Simulation summary

1. NbW3S7Se [Pm], -2% uniaxial deformation along [100]: PBE+D3(BJ) longest Se bond length in the first coordination shell 2.535 Å, avg. transverse strain εT 0.341 %
2. La3Ag3Si2Ge [P-6], (0001) in-plane biaxial strain of -1%: r²SCAN strain energy per atom 1.875 meV atom⁻¹, average in-plane stress (σxx + σyy)/2 (tensile > 0) -1.172 GPa
3. ordered Hf0.5Zr0.5Se2 [P-4m2]: GGA-PBEsol density 7.025 g/cm^3, ⟨dNN⟩ 2.661 Å, lattice parameter a 4.572 Å, c-axis lattice parameter 6.622 Å, avg. NN distance at the Zr site (4 neighbors) 2.664 Å
4. V4Fe4Ga7 [I4/mmm]: GGA-PBE lattice parameter a 12.96 Å, c-axis lattice parameter 4.944 Å
5. Cs2AuPCl6 [P4/mmm]: GGA-PBEsol (remark: doubtful: the k-mesh, or the interpolation on it, may be too coarse) density of states at the Fermi level 0.139 states/eV per atom
6. ordered TiS1.5Se0.5, 2D slab, uniaxially strained by +1% along a shortest lattice vector: GGA-PBE strain energy per atom 0.727 meV atom⁻¹, uniaxial stress (tension positive) 0.717 N/m
7. Fe2CoNi2 [R-3m]: EAM (force field) softest optical mode frequency at q = 0 (negative if unstable) 69.55 1/cm
8. MgCuO2 [R-3m]: GGA-PBEsol density of states within about 0.2 eV of the Fermi energy 0.774 states/eV per atom, Fermi-surface average of vF 1.363 10⁵ m/s, spin polarization P close to the Fermi level -99.66 %, maximum spin magnetic moment on a single atom 0.597 μ_B
9. Ag6InSn [P4/mmm], -4.5% biaxial strain in the (001) plane, other dimensions held: GGA-PBEsol density of states within about 0.2 eV of the Fermi energy 0.278 states/eV per atom, average in-plane stress (σxx + σyy)/2 (tensile > 0) -12.97 GPa
10. Mn2FeNbO6 [R3]: GGA-PBEsol (remark: not the ground state) density of states within about 0.2 eV of the Fermi energy 0.415 states/eV per atom, spin polarization P close to the Fermi level -81.37 %, maximum spin magnetic moment on a single atom 3.997 μ_B
11. Ba2SnTiO6 [Fm-3m], (001) in-plane biaxial strain of -1%: GGA-PBE softest optical mode frequency at q = 0 (negative if unstable) 106.2 1/cm, orientationally averaged electronic relative permittivity εr,∞ 5.301, mean long-wavelength refractive index 2.302, double refraction (ne − no) -0.002
12. Na8InHg3Pb4 [P-6m2], -1.5% biaxial strain in the (0001) plane: PET-MAD-S 1.6 (machine-learned potential) strain energy per atom 2.889 meV atom⁻¹, average in-plane stress (σxx + σyy)/2 (tensile > 0) -1.071 GPa
13. In4N2PAs [Pm]: PET-OMat-S (machine-learned potential) atomic volume 21.7 Å3/atom
14. Al6PN5 [P31m]: GGA-PBEsol c33 316.6 GPa, c44 86.90 GPa, Poisson's ratio (Voigt–Reuss–Hill average) 0.264, longitudinal wave speed cL in a polycrystal 9.817 km/s, polycrystalline transverse sound velocity 5.557 km/s, θD from the mean sound velocity 809.9 K
15. CuCdS2 [P-4m2]: GGA-PBE atomic volume 21.6 Å3/atom
16. ordered Ge0.5Si0.5O2 [F-43m], with the lattice vectors of SnSiO4: GGA-PBEsol electron effective mass 0.35 m0